triclinic W₃Te₄S₂ (P1); HSE06; calculated VBM–CBM gap: 1.33 eV
Sc2RuIr (Cmmm); HSE06; calculated VBM–CBM gap: 0.00 eV
rhombohedral SrMg₂TeO₆ (R-3), at 5 GPa; HSE06; calculated VBM–CBM gap: 5.22 eV
rhombohedral AlSiP (R3m), +2.25% biaxial strain in the (11-20) plane; PBEsol0; calculated VBM–CBM gap: 2.19 eV